First-principles data

amorphous InGaZnO_x (In/Ga/Zn molar ratio 1/3/2), O atom (of a hydroxyl; neighbours Zn at 2.07 Å (which has 4 O), In at 2.12 Å (5 O); H at 0.974 Å; 0.97 Å from the defect) at interstitial H (charge +1; as a hydroxyl; nearest metals Zn at 2.4 Å, Zn at 2.5 Å, In at 2.6 Å, Ga at 2.6 Å and In at 2.7 Å), spectral broadening 1 eV, measured ZnO peak used as the energy calibration standard by r²SCAN with half a core hole (remark: such values missed their lab check; a learned potential made the glass) → photon energy at which the O K-edge absorption cross section first reaches 0.25 Mb 533.27 eV, intensity-weighted mean energy of the O K-edge absorption (528–548 eV) 539.58 eV, energy of the absorption maximum in the single-peaked O K-edge spectrum 539.0 eV
amorphous InGaZnO_x (In/Ga/Zn molar ratio 5/1/6), O atom (bonded to 2 In and 2 Zn; 3.21 Å from the defect) at interstitial H (charge +1; as a hydroxyl; nearest metals Zn at 2.5 Å, Zn at 2.5 Å, Zn at 2.5 Å, Zn at 2.6 Å and Zn at 2.8 Å) by r2SCAN meta-GGA (remark: not checked against measurements; a learned potential made the glass; includes a lasting rearrangement of the glass; without the cell's charged background, about 0.2 eV higher per unit of positive charge; with the core hole its sign may differ) → O 1s BE shift (initial state only) vs. mean O BE of the defect-free film 0.06 eV, initial-state contribution to the O 1s binding energy shift, referenced to the same atom with no defect present 0.04 eV
cobalt disilicide (Fm-3m), free-standing (110) nanofilm (thickness 1.13 nm), thickness: 6 atomic layers, top-side adsorbate: ordered N at 5 atoms/nm², temperature: 300 K, transport direction: [001] by RPBE on rescaled r²SCAN geometries (remark: not checked against measurements) → ballistic conductance per unit width G/W 6.06 G₀/nm, ballistic conductance per unit area 0.411 ×10¹⁵ S/m², per-area ballistic conductance ratio (G/A)/(G/A)_bulk 0.522, σ/σ_bulk in the constant relaxation time approximation with τ = τ_bulk 0.227, G_bal/G_bal,clean along the same crystal direction 1.11
amorphous In–La mixed oxide, In:La = 5:1 in at.% by r2SCAN meta-GGA (remark: a learned potential made the glass; not checked against measurements) → 3-fold coordinated O fraction 15 %, 4-fold coordinated O fraction 79 %, 5-fold coordinated O fraction 6 %
niobium cluster of 5 atoms on Ru(0001) precovered with a complete H layer in fcc threefold hollows, minimum-energy configuration found, non-reacted with the surface by DFT (PBEsol) (remark: the same calculation in r2SCAN+rVV10 missed its lab check; a larger cell may hold a lower, longer shape; rests on an intact structure that is metastable against reacting with the surface; the program warned about an electronic state) → cluster binding energy per atom with respect to atoms in vacuum (> 0 if bound) 6.31 eV
amorphous InGaZnO_x (In/Ga/Zn molar ratio 2/1/2), Zn atom (bonded to 4 O; 3.83 Å from the defect) at interstitial H (charge +1; as a hydroxyl; nearest metals Zn at 2.5 Å, Ga at 2.5 Å, Zn at 2.5 Å, In at 2.7 Å and In at 2.7 Å) by r2SCAN meta-GGA (remark: not checked against measurements; a learned potential made the glass; includes a lasting rearrangement of the glass; without the cell's charged background, about 0.2 eV higher per unit of positive charge; with the core hole its sign may differ) → Zn 1s BE shift (initial state only) vs. mean Zn BE of the defect-free film 0.26 eV, initial-state contribution to the Zn 1s binding energy shift, referenced to the same atom with no defect present -0.03 eV
amorphous oxide of Ga and Zn in the atomic ratio 1:5, O atom (bonded to 4 Zn; 3.79 Å from the defect) at an O vacancy (charge +2; the missing O was bonded to 4 Zn; nearest metals Zn at 2.3 Å, Zn at 2.4 Å, Zn at 2.6 Å, Zn at 3.3 Å and Zn at 3.4 Å) by HSE06 on r²SCAN geometries (remark: such values missed their lab check; a learned potential made the glass; the sign means little, as η is near 1) → oxygen-17 quadrupolar coupling C_Q 1.06 MHz
W(CH₃)₆ on tetragonal WSi₂(112), Si-terminated, precovered with N(CH₃)₂ (3.2 nm⁻²), slab cell with a surface area of 1.24 nm² by rev-vdW-DF2 (remark: this method missed its lab check on clean surfaces) → binding energy to the surface (negative if bound) -0.60 eV, change in adsorption energy relative to the clean surface (positive = weaker binding) -0.01 eV
bare C54-TiSi2(001), surface Ti atom (bonded to 8 Si, and to F of the adsorbate; 0.1 Å above the adsorbate-free surface's top heavy atom; one of 2 alike) beside intact adsorbed TiF4, coverage 0.64 per nm² by r²SCAN ΔSCF on r²SCAN+rVV10 geometries (remark: its lab check passed, but had no case like this; the thin slab distorts; the surface is metastable, as it has a lower form) → XPS chemical shift of Ti 2p3/2 from the substrate component 0.93 eV, Ti 2p3/2 core-level shift excluding final-state screening, relative to the same line of the substrate 1.28 eV, relaxation contribution to the Ti 2p3/2 chemical shift with respect to the substrate peak -0.35 eV
quartz-type germanium dioxide, fluorine–fluorine defect pair (F(O)–F(O)), charge +1, spin 1/2, about C1 symmetry, nucleus: Ge with 4 O at 1.73 to 1.74 Å, 3.39 Å from the atom with the most spin by HSE06 hybrid DFT (remark: this charge is never the stable one; the sign means little, as η is near 1) → germanium-73 quadrupole coupling constant (QCC) 16.1 MHz, quadrupole asymmetry parameter 0.99
monoclinic ZrO2 (P21/c), Al on Zr's site next to Al on Zr's site, charge -1, spin 1/2, about C1 symmetry, nucleus: Zr with 7 O at 2.03 to 2.33 Å, 2.22 Å from the atom with the most spin by DD-PBE0 on HSE06 geometries (remark: this charge is never the stable one; the isotropic part is numerically unsure by about 3 MHz; the isotropic part lacks core polarization) → a_iso(⁹¹Zr) -1.29 MHz
clean α-Al₂O₃(1-102) surface, etch step *OH + *OH → *O + H2O(g) (H2O forming from OH and a neighbouring OH; once the site has reacted with 2 HBr), A_cell = 1.22 nm² by RPBE//r²SCAN+rVV10 (remark: not checked against measurements; includes a rearrangement after desorption) → desorption energy of the gas-phase product 1.03 eV
beta-silicon nitride, oxygen–phosphorus defect pair (Oᵢ–P(Si)), charge 0, Cs symmetry, local vibrational mode: the highest of 3, mainly a stretch of P-O by r2SCAN meta-GGA → isotopic shift in harmonic frequency when the defect's ¹⁶O is replaced by ¹⁸O -39.5 1/cm
splitting of adsorbed Al(CH3)2Cp into adsorbed Al(CH₃)₂ and adsorbed cyclopentadienyl on Al/Ru-terminated RuAl(110) by harmonic transition-state theory on r²SCAN+rVV10//rev-vdW-DF2 (remark: the same calculation in rev-vdW-DF2 missed its lab check on barriers; the slab's lower magnetic state isn't used; further bonds break past the saddle) → log10 of the backward rate constant in site⁻¹ s⁻¹ at 300 °C and unit coverages 6.8, log10 of the reaction probability per incident gas molecule at 300 °C 0.0
H-terminated Si(111) (one H per surface Si) after addition of 2.6 HF per nm², recoil ejection of F from the surface, fluorine at the very top of the slab, attached through 1 F–Si bond, recoiling perpendicularly outward, 0 K, 1.15 nm² cell by r2SCAN meta-GGA → pre-recoil F–Si bond distance between the kicked species and the surface 1.59 angstrom, Bader charge on the kicked F atom before the kick -0.84 e
vacancy-compensated Y-doped Pca2₁ HfO₂, Y on 6.25% of cation sites and vacancies on 1.56% of O sites, polar-phase (001) in-plane lattice, ε∥ = +3%, this phase in its lowest-energy epitaxial orientation, single quasirandom Hf₃₀Y₂O₆₃ supercell by DFT (PBEsol) (remark: not checked against measurements) → smallest of the three pseudocubic lattice parameters 4.945 angstrom, intermediate axis length of the pseudocubic unit cell 5.184 angstrom, longest pseudocubic lattice parameter 5.398 angstrom
the aqueous conversion of [Hf(C2H4NO2)(OH)(H2O)4]²⁺ (pentagonal bipyramidal, singlet, ligand bound by 1 O on N and 1 carbonyl O, protonated at amide N) to [Hf(C2H4NO2)(OH)(H2O)5]²⁺ (dodecahedral, singlet, ligand bound by 1 O on N and 1 carbonyl O, protonated at amide N), balanced by liquid water; ligand, in any protonation state: acetohydroxamate by LC-ωPBE-D3(BJ)/SMD//B3LYP-D4 with no outer waters (remark: not checked against measurements) → standard Gibbs energy change at 25 °C 22.1 kJ/mol
reaction Cu(hfac)2* → Cu(hfac)* + hfac* on Al-terminated θ-CuAl2(001) precovered with 1.6 CH3CH(CH2)CH3 per nm², 1.83 nm² cell, hfac: hexafluoroacetylacetonate by harmonic transition-state theory on r²SCAN+rVV10//rev-vdW-DF2 (remark: the same calculation in rev-vdW-DF2 missed its lab check on clean surfaces' barriers; the layer has a lower arrangement that the search missed; the saddle has no imaginary mode on a rigid slab; the surface itself rearranges; may be too fast, as any rise to the separated fragments isn't counted) → log10 of the unblocked reaction probability per gas-surface encounter at 300 °C (no blocking by the layer) 0.0
gas-phase dissociative electron attachment e⁻ + La(OH)(OEt)2 → La(OH)(OEt)⁻ + OEt by ωB97M-V//ωB97X-D3(BJ) (remark: not checked against measurements; a structure keeps a stray imaginary mode) → thermodynamic energy threshold E_thr at 0 K 4.05 eV
phosphorus atom replacing chlorine in a free-standing BiOCl monolayer by HSE06 hybrid DFT (remark: the same atoms are lower as another defect; such sites, shapes and spins missed their lab check) → net spin magnetic moment (q = +2) 0.0 μ_B, shortest P–O interatomic distance at charge +2 1.62 angstrom, Bader (QTAIM) charge of the P atom, q = +2 1.36 e, net spin magnetic moment (q = 0) 0.0 μ_B, shortest P–O interatomic distance at charge 0 1.77 angstrom, Bader (QTAIM) charge of the P atom, q = 0 -0.01 e
carbon (Fd-3m), vacancy–beryllium defect pair (V(C)–Be(C)), charge -1, spin 1/2, about Cs symmetry, nucleus: C with 4 C at 1.53 to 1.54 Å, 2.43 Å from the atom with the most spin, mean of 2 alike by r²SCAN on HSE06 geometries → net unpaired spin inside the atomic Voronoi polyhedron 0.033 electrons
Ge(111), with one H on each top Ge atom, etch step Br2(g) → Br (on a further Ge) + Br (on a further Ge), with the surface's Ge-Ge and Ge-Ge parted, and Ge-H formed (the first reaction of Br2 near the Ge-Ge back bond of (*Ge)GeBr3), 1.25 nm² cell by transition-state theory on HSE06-D3(BJ)//r²SCAN+rVV10 (remark: r2SCAN+rVV10 missed its lab check on barriers; a lower path may exist; another bond may react more easily) → decadic logarithm of the barrier-crossing frequency per vacant site in s⁻¹ from the gas at 1 Torr and 25 °C -7.0, decadic logarithm of the barrier-crossing frequency per vacant site in s⁻¹ from the gas at 1 Torr and 250 °C -3.2, decadic logarithm of the barrier-crossing frequency per vacant site in s⁻¹ from the gas at 1 Torr and 600 °C -1.1, log₁₀ of the surface reaction rate constant k (s⁻¹) from the adsorbed state at 25 °C -4.0, log₁₀ of the surface reaction rate constant k (s⁻¹) from the adsorbed state at 250 °C 2.9, log₁₀ of the surface reaction rate constant k (s⁻¹) from the adsorbed state at 600 °C 6.6
added hydrogen atom in amorphous Ta₄N, single cell, highest saddle point on the lowest-barrier percolation path, Ta neighbors at 1.83, 1.92 and 1.95 Å, no ZPE correction by PBEsol on rescaled r²SCAN geometries (remark: not checked against measurements; for H in metallic glasses such barriers are mostly above the measured ones; a learned potential made the glass) → permeation activation energy (per atom, referenced to gas-phase H₂) 0.00 eV, diffusion energy barrier 0.71 eV
TiRu (Pm-3m), Ag solute, rich limits from the elemental reference phases or the onset of spontaneous vacancy formation, neglecting secondary compound phases by RPBE on r²SCAN geometries (remark: the same calculation in r2SCAN missed its lab check; may not be converged with the cell's size; this route is in doubt) → Ru-rich equilibrium activation enthalpy of diffusion via V_Ti, with its most stable site as the zero of energy 4.62 eV, activation energy for Ti-vacancy-mediated diffusion at equilibrium under Ti-rich conditions, referenced to the most stable site 7.68 eV
adsorbate-free Pt(111) surface, ordered monolayer of the phosphonic acid C12H24F3O3P (R-PO(OH)2 → RPO3H* + ½ H2, R = 12,12,12-trifluorododecyl), surface density 5 molecules per nm², 1 in each cell by optB88-vdW on rev-vdW-DF2 geometries (remark: this kind of calculation missed its lab check; such changes were mostly too negative; noisy by about 0.05 eV; includes a rearrangement of the surface) → work function change upon coating -0.40 eV
amorphous oxide of In and Zn in the atomic ratio 1:5, O atom (bonded to 4 Zn; 3.70 Å from the defect) at interstitial H (charge +1; as a hydroxyl; nearest metals Zn at 2.4 Å, Zn at 2.4 Å, Zn at 2.5 Å, In at 2.7 Å and Zn at 2.7 Å) by r2SCAN meta-GGA (remark: such values missed their lab check; a learned potential made the glass) → oxygen-17 quadrupolar coupling C_Q 1.12 MHz, η (EFG) 0.57
Rh in place of one Si atom 2.6 Å below the Si-terminated MnP-type RhSi(011) surface, axes b < a < c by BEEF-vdW on rescaled rev-vdW-DF2 geometries (remark: the same calculation in rev-vdW-DF2 missed its lab check on pure metals) → energy to replace one silicon atom with rhodium using the elemental solids as reservoirs 2.89 eV, segregation energy relative to the equivalent site 4.2 Å below the surface (negative if this site is favored) -0.27 eV
Zn adatom at a close-packed Au(100) step by RPBE (remark: the same calculation in r2SCAN+rVV10 missed its lab check on barriers) → hopping activation energy on the upper side of the step, on the terrace 0.490 eV, diffusion barrier for hopping along the lower step edge 0.404 eV, step-edge crossing barrier for a downward hop, referenced to the adatom at the upper edge 0.529 eV, Ehrlich-Schwoebel (ES) barrier, hopping mechanism, as descent saddle minus terrace saddle 0.057 eV, step-down diffusion barrier via atomic exchange, relative to the upper-edge site 0.352 eV, Ehrlich–Schwoebel barrier for exchange (step-descent saddle energy minus terrace saddle energy) -0.120 eV
zinc blende Zn₀.₆₇Mg₀.₃₃O:S with S on 8.33% of anion sites, relaxed lattice parameters and positions (zero stress), one Zn₃₂Mg₁₆O₄₄S₄ SQS, no configurational averaging by r2SCAN meta-GGA (remark: not checked against measurements) → lattice constant a 4.619 angstrom
gallium arsenide, silicon–oxygen defect pair (Si(Ga)–O(As)), charge +1, spin 1/2, about C1 symmetry, nucleus: Ga with 3 As at 2.45 to 2.48 Å, with the most spin by PBEsol on HSE06 geometries (remark: this charge is never the stable one) → net unpaired spin inside the atomic Voronoi polyhedron 0.314 electrons
(111) surface of iridium with 25% of its fcc hollows occupied by oxygen in a 2×2 superstructure, surface Ir atom (bonded to 9 Ir, and to C of the adsorbate; 1.2 Å below the adsorbate-free surface's top heavy atom) beside intact adsorbed CH3, adsorbed at an areal density of 0.98/nm² by RPBE ΔSCF on r²SCAN+rVV10 geometries → Ir 4f7/2 binding energy (referenced to the Fermi level, calibrated to one measured line) 60.37 eV, XPS chemical shift of Ir 4f7/2 from the substrate component -0.44 eV
bare Ti(0001), ordered monolayer of the thiol C4H10S (R-SH → RS* + ½ H2, R = butyl) by r²SCAN+rVV10 on rev-vdW-DF2 geometries (remark: not checked against measurements; r2SCAN+rVV10's magnetism here may be an artefact; a small difference, which magnifies errors; at one density or more, without spin, though the layer may be magnetic) → differential reaction energy per molecule from 3.85 to 4.49 molecules/nm² (negative = favorable) -2.0 eV, differential reaction energy per molecule from 4.49 to 5.39 molecules/nm² (negative = favorable) -3.5 eV